First-principles data

* gallium zinc oxide (amorphous, 5 Ga per 1 Zn), O atom (bonded to 2 Ga and 1 Zn at 1.84 to 1.93 Å), sample 4, generated by quenching, no defect introduced: r2SCAN with semicore states (remark: such values missed their lab check; a learned potential made the glass) ¹⁷O QCC (C_Q) 5.20 MHz
* Ir (iridium) in Fm-3m, no. 225, Hf randomly substituted for Ir, concentration of 12.0 per 100 host sites: r2SCAN on PBEsol geometries rough proportion of the projected density of states (PDOS) at the Fermi energy due to iridium 96 %, rough proportion of the projected density of states (PDOS) at the Fermi energy due to hafnium 4 %
* bare ZrN(100), etch step *NH2 + *NH → *N + NH3(g) (NH3 forming from NH2 and a neighbouring NH; once the site has reacted with 3 HF), 1.36 nm² cell: r2SCAN+rVV10 (remark: its electronic state is in doubt; the saddle covers only a later part of the step) TS Bader partial charge on the reacting H atom 0.45 e
* β-Si3N4(0001) with NH2 and NH coverages of 6.0 and 6.0 nm⁻², band of the antisymmetric N-H stretch of weakly hydrogen-bonded NH2 bonded to Si (7 modes per cell) at the reacting site before the step N-H* + HfI4 → N-HfI3* + HI, supercell cross-section 1.5 nm²: rev-vdW-DF2 ⟨d⟩ of the stretching bonds 1.021 Å
* bare (0001)-oriented ruthenium surface, O atom (bonded to C and Hf, and to Ru of the surface; one of 3 alike) of intact adsorbed Hf(OiPr)4, coverage = 0.63/nm2: PBEsol ΔSCF on r2SCAN+rVV10 geometries (remark: its lab check passed, but had no case like this) BE(O 1s) relative to the Fermi edge with single-line experimental calibration 531.08 eV
* reaction ZrCpCl3* + Al(CH3)3* → Al(CH3)3Cl* + ZrCpCl2* on Al-terminated D023-ZrAl3(110): optB88-vdW//rev-vdW-DF2 (remark: this method puts whole depositions too far uphill) reaction energy E_rxn, non-interacting separate adsorbates 0.08 eV
* α-cristobalite SiO2(101) with 4.9 single silanols per nm², reaction Si-O-H* + InMe3 → Si-O-InMe2* + CH4 (next cycle's ligand exchange; following O-H* + SiCl4 → O-SiCl3* + HCl and then O-SiCl3* + H2O → O-SiCl2(OH)* + HCl and then O-SiCl2(OH)* + H2O → O-SiCl(OH)2* + HCl and then O-SiCl(OH)2* + H2O → O-Si(OH)3* + HCl; the grafted Si is bonded to one O of the surface), 1.63 nm² cell: HSE06-D3(BJ)//r2SCAN+rVV10 with a CCSD(T) cluster correction (remark: r2SCAN+rVV10 missed its lab check on barriers) barrier height ΔE‡ referenced to the adsorbed reactant state 0.83 eV, E(TS) − E(separated reactants) -0.11 eV, reverse activation energy relative to the adsorbed products 1.63 eV, overall E_a (max. rise from any state to a later state, incl. desorption) 0.83 eV
* hydroxylated m-ZrO2(-111) (4.5 bridging OH nm⁻²), reaction O-Zr(C5H5)(NMe2)2* → O-ZrH(C5H5)(NMe2)* + MeN=CH2 (β-hydride elimination; following O-H* + ZrCp(NMe2)3 → O-Zr(C5H5)(NMe2)2* + HNMe2; the grafted Zr is bonded to two O of the surface), periodic surface cell, 1.33 nm²: RPBE//r2SCAN+rVV10 (remark: not checked against measurements; a lower path may exist; the saddle may be that of another motion) E_a 1.89 eV, reverse activation energy from the adsorbed products 1.15 eV
* Y/Ta-substituted BaZrO3 in the perovskite structure (1 Zr-site Y and 1 Zr-site Ta per 8 f.u.), most stable configuration found, fully relaxed, P4/m symmetry, pseudocubic a ≤ b ≤ c: GGA-PBEsol (remark: the same calculation in PBEsol on the r2SCAN+rVV10 structure missed its lab check) ε_∞,aa 4.88, high-frequency relative permittivity ε_∞ in the b direction 4.88, clamped-ion dielectric constant in the c direction 4.94
* Mg at the Σ11 (113) symmetric tilt boundary about [1-10] in fcc Rh, boundary loaded with 1.19 solute atoms per nm²: RPBE (remark: the same calculation in r2SCAN missed its lab check) most negative segregation energy among the sites, from the most stable site in bulk Rh (negative = attractive) -0.21 eV
* otherwise H-covered Si(110), band of the Si-H stretch of SiH2 bonded to Cl and Ge (the lower in wavenumber of 2 such; one mode per cell) at the reacting site after the step SiH2Cl2(g) → SiH2Cl* + Cl* (at two bonded surface atoms (bare Si and bare Ge)), 1.3 nm² cell: GGA-PBEsol (remark: not checked against measurements; the product may have lower forms) infrared intensity I_⊥ (per cell, field perpendicular to the surface plane) 7.2 km/mol
* otherwise hydrogen-terminated Ge(110) surface, reaction PCl3(g) → PCl2* + Cl* (dissociative adsorption) at two bonded surface atoms (bare Ge and bare Ge), periodic surface cell, 1.36 nm²: transition-state theory on RPBE//r2SCAN+rVV10 (remark: r2SCAN+rVV10 missed its lab check on barriers; a lower path may exist) common logarithm of the barrier-crossing frequency per free site, in s⁻¹, from the gas at 1 Torr and 300 °C -5.4, common logarithm of the barrier-crossing frequency per free site, in s⁻¹, from the gas at 1 Torr and 400 °C -4.4, common logarithm of the barrier-crossing frequency per free site, in s⁻¹, from the gas at 1 Torr and 500 °C -3.6
* hydroxylated α-Al2O3(0001) surface with 15.3 nm⁻² of bridging OH, reaction O-H* + BEt3 → O-BEt2* + C2H6 (first ligand exchange), slab area 1.37 nm² per cell: r2SCAN+rVV10 (remark: other bonds change too) TS bond length of the new H-C bond 1.49 Å, TS bond length of the new B-O bond 1.52 Å, saddle-point distance R(O···H) of the bond broken in the reaction 1.16 Å, saddle-point distance R(B···C) of the bond broken in the reaction 1.95 Å, lower bound on the magnitude of the unstable-mode frequency at the transition state 706 cm⁻¹
* Se at the coincidence interface of Cu(111) with N-terminated TiN(111), substituting on the most open Cu site, one solute atom per 0.66 nm², matched at 4:3 surface cells, rotated by 30°, TiN strained by -2.4% and -2.4%: r²SCAN (remark: not checked against measurements; an idealized interface, with no sites tried inside the TiN) segregation energy relative to a substitutional site in bulk Cu (negative = favorable segregation) 0.28 eV
* NH-terminated TiN(111), with NH occupying all the next-layer N sites, loss peak (mostly the N-H stretch of NH bonded to three Ti) in the infrared difference spectrum (after less before, reacting groups only, field normal to the surface, 20 cm-1 line width) of the step N-H* + MoO2Cl2 → N-MoO2Cl* + HCl, supercell cross-section 0.9 nm²: r2SCAN+rVV10 (remark: not checked against measurements; an idealized termination; the product may have lower forms) decrease in IR intensity per cell (single-line equivalent, matched by peak height) 1.6 km/mol
* gas-phase dissociative electron attachment e⁻ + PtCpMe3 → PtMe3⁻ + Cp: PBE0-D3(BJ)//ωB97X-D3(BJ) (remark: not checked against measurements) 0 K thermochemical threshold energy 1.29 eV
* monoclinic hafnia, Si–C defect pair (SiHf–CO), O sublattice position coordinated by 4 Hf atoms, mean separation 2.20 Å, total spin magnetization 0 μB (charge state +2), 1 μB (charge state +1), metastable state of the +2 defect: HISS (remark: it has rearranged away from the named sites; one charge is never the lowest (negative U); such values missed their lab check) PL FWHM (0 K, electron capture, initial charge +2) 0.57 eV
* rutile GeO2 (P42/mnm) with Ti on 4.17% of the Ge sites (1.5×10²¹ cm⁻³), periodic array of neutral dopants, at the undoped r2SCAN lattice, no spin-orbit coupling: LAK on r2SCAN geometries (remark: not checked against measurements) band centre of the lowest Ti d band within the conduction band, measured from the valence band maximum 3.54 eV, lowest Ti d level in the CB, bottom relative to E_VBM 3.45 eV, upper edge of the lowest Ti d resonance inside the conduction band, referenced to the VBM 3.63 eV, percent occupancy of the lowest Ti d resonant level in the conduction band 0.0 %, fraction on Ti of the lowest Ti d level in the conduction band 85 %
* elementary step SiH2I2* → SiHI2* + H* on CoSi(100) (Co/Si termination) precovered with 1.9 ethylcyclopentadienyl (EtCp) per nm², cell cross-section 1.56 nm^2: rev-vdW-DF2 breaking Si-H bond distance at the TS 2.42 Å, rigid-slab imaginary frequency at the first-order saddle point, given as a positive number 440 cm⁻¹, Q_ads^TS (Bader, net) -0.34 e, E_ZPE(TS) − E_ZPE(IS) -0.06 eV
* GaN(10-10):NH2,H (one NH2 per top Ga, one H per top N) + 4.1 HF nm⁻², removal of one surface atom as NH3(g), 0.99 nm^2 surface supercell: HSE06//r2SCAN+rVV10 (remark: not checked against measurements; an upper bound) removal energy at the easiest site found, with any ligands taken from the surface 0.33 eV
* amorphous HfSiO4, reaction Si-O + CH3OH → Si-OCH3 + H-O of one molecule with one Si-O bond, at one 1.63 Å bond picked as typical, with the attacked Si bonded to 4 O, and the leaving O to 1 Si and 1 Hf at an angle of 137° to the bond: transition-state theory on r2SCAN+rVV10 (remark: not checked against measurements; a learned potential made the glass; other bonds change too; the search is unsure in glasses with a metal; the highest of 2 saddles; includes the molecule's move from another atom, where it may react more easily; the attacked bond doesn't fully break; a higher saddle may lie on the way; no tunnelling or back reaction) log10 of the first-order rate constant in s⁻¹ at 400 °C for a molecule adjacent to the bond -2.1, log10 of the first-order rate constant in s⁻¹ at 900 °C for a molecule adjacent to the bond 4.1
* reaction ScCp2Cl* → ScCpCl* + (Cp)* on Al/Sc-terminated Al3Sc(111) precovered with 2.5 (Cp) per nm², cell cross-section 2.03 nm^2: harmonic transition-state theory on optB88-vdW//rev-vdW-DF2 (remark: the same calculation in rev-vdW-DF2 missed its lab check on clean surfaces' barriers; an adsorbed state may be short-lived; the path may rise further; a lower path may have been missed; only an estimate, as no saddle converged; may be too fast, as any rise to the separated fragments isn't counted; DFT didn't follow the whole path) log10 of the forward rate constant in s⁻¹ at 200 °C -0.4, log10 of the forward rate constant in s⁻¹ at 300 °C 2.0, log10 of the forward rate constant in s⁻¹ at 400 °C 3.7
* planar-constrained hexagonal h-AlN with 16.7% of the cations replaced by Zn and 16.7% by Hf, film constrained in plane to the (0001) net of the wurtzite phase, equibiaxial strain +1%, alloy modeled by one Al32Zn8Hf8N48 SQS: HSE06 on r2SCAN+rVV10 geometries (remark: not checked against measurements) highest occupied eigenvalue with the wurtzite film's set to zero (anion alignment) 0.70 eV, lowest unoccupied eigenvalue with the wurtzite film's set to zero (anion alignment) -0.53 eV
* amorphous In-Ga-Zn-O (In:Ga:Zn = 2:1:2), In atom (with a share of the trapped electrons; neighbours O at 2.16, 2.25, 2.28 and 2.31 Å; nearest metal Zn at 3.08 Å; 3.91 Å from the defect) at interstitial H (charge -1; as a hydroxyl; nearest metals In at 2.6 Å, In at 2.7 Å, Ga at 2.7 Å, In at 2.8 Å and In at 3.0 Å): r²SCAN (remark: such values missed their lab check, which had only other elements; a learned potential made the glass; it may ionize in a larger cell; metals trap two of the electrons, and in HSE06 such forms are almost never as stable as charge +1; includes a lasting rearrangement of the glass) QCC C_Q for In-115 206 MHz, EFG asymmetry parameter η 0.49
* CH2C(CH)N adsorbed on the Al/Cu-terminated (101) surface of θ-CuAl2: rev-vdW-DF2 nearest-neighbour C_ads–Cu_surf distance 1.99 Å, nearest-neighbour C_ads–Al_surf distance 2.10 Å, nearest-neighbour N_ads–Al_surf distance 1.91 Å, C–H bond length in the adsorbate 1.10 Å, longest carbon-carbon bond length in the adsorbate 1.45 Å, C–N bond length in the adsorbate 1.40 Å
* *N2O → *N2 + *O on CO*-precovered Mo(110), 10.7 CO* nm⁻², cell cross-section 1.12 nm^2: harmonic transition-state theory on r2SCAN+rVV10//rev-vdW-DF2 (remark: the same calculation in rev-vdW-DF2 missed its lab check on clean surfaces' barriers; the layer rearranges into a higher form than its reference, and a lower one may exist; any barrier to entering the layer is left out) log10 of the unblocked reaction probability per gas-surface encounter at 300 °C (no blocking by the layer) 0.0
* hydroxylated h-La2O3(0001) with 10.0 OH nm⁻², surface O atom (bonded to 5 La; 3.2 Å below the adsorbate-free surface's top heavy atom) beside the adsorbed product of the step O-H* + O-Hf(C5H5)(NMe2)2* → (O)2Hf(C5H5)(NMe2)* + HNMe2 (earlier: HfCp(NMe2)3 binds at O-H and loses NMe2 as HNMe2), coverage = 0.83/nm2: r2SCAN on r2SCAN+rVV10 geometries (remark: one of several forms of this termination; the surface is metastable, as it has a lower form; the product may have lower forms) ground-state Bader charge of O -1.40 e
* indium gallium oxide (amorphous, 3 In per 1 Ga), O atom (bonded to 2 In and 1 Ga; to 3 In and 1 Ga without the defect; 2.64 Å from the defect) at interstitial H (charge +1; as a hydroxyl; nearest metals In at 2.6 Å, In at 2.6 Å, In at 2.6 Å, In at 2.8 Å and In at 3.2 Å): LAK on r2SCAN geometries (remark: such values missed their lab check; a learned potential made the glass; includes a lasting rearrangement of the glass) ¹⁷O QCC (C_Q) -3.73 MHz
* Mo2N (dimolybdenum nitride) in I41/amd, no. 141, free-standing (100) nanofilm (thickness 0.85 nm), at 300 K, for charge transport in the [010] direction in a slab of 4 atomic planes: RPBE on rescaled r2SCAN geometries (remark: not checked against measurements) G_ball/W 6.06 G₀/nm, ballistic conductance per unit cross-sectional area 0.548 ×10¹⁵ S/m², bulk-normalized ballistic conductance per area 0.594, CRTA conductivity divided by the bulk value at identical τ 0.558
* ZnO(10-10) (wurtzite), hydroxylated, with 3.0 terminal OH/nm², 3.0 bridging OH/nm² and 3.0 H2O/nm², C atom (in C4H13N2Si; bonded to 3 H and N; one of 4 alike) of the adsorbed product of the step O-H* + SiH(NMe2)3 → O-SiH(NMe2)2* + HNMe2, coverage = 0.75/nm2: r2SCAN on r2SCAN+rVV10 geometries (remark: the product may have lower forms) ground-state Bader charge of C 0.47 e, final-state partial charge on C from Bader analysis, including the charge of the core hole -0.73 e, adsorbate Bader electron gain in the core-hole state (overstates charge transfer) 0.08, range (max − min) of C 1s shifts over like atoms in the initial-state approximation 0.21 eV
* Ta5N6 in P63/mcm, Ca on Ta's site, the lowest of the inequivalent sites: optB86b-vdW on r2SCAN geometries (remark: not checked against measurements) solution energy of Ca relative to bulk Ca and bulk Ta -0.68 eV
* LaCl3 (10-10), reaction La(dmae)* + 2 Cl* → La vacancy + LaCl2(dmae)(g) (dmae = 2-dimethylaminoethoxide) at a top La atom (originally bonded to 8 Cl), 1.96 nm^2 surface supercell: RPBE//r2SCAN+rVV10 (remark: not checked against measurements) desorption energy (E_des) of the etch product 1.76 eV